When the point defect Sn_Si in a sheet of SiTe2 (1 in 8) is calculated with PET-OMAD-S (machine-learned potential), the substitution energy is -0.05 eV. When the point defect S_O (2-fold site) in monoclinic Sc2V2O7 (space group C2/m, #12) (7.14% S) is calculated with PBEsol+U, the theoretical energy gap between occupied and unoccupied states is 0.612 eV. We ran LDA on an atomically thin sheet of monoclinic NbMoS3Se (space group Cm, #8) (1 layer) and found that its E_vac − E_VBM is 6.07 eV. When a (110) slab of tetragonal VCr2Mn3 (space group P4/mmm, #123) (9.9 Å film) is calculated with LDA (remark: doubtful: it includes the strain energy of another functional's geometry), the surface energy γ is 3.33 J m⁻².